Computed values

formula, case, method, remark, bulk CBM minus lowest unoccupied surface-state energy [eV], isotropic surface stress f (tensile positive) [N/m]
orthorhombic SmTiO₃, "(010)-oriented surface, terminated by half a plane of SmO over O", r2SCAN+U, 4f levels left out, 0.59, 2.1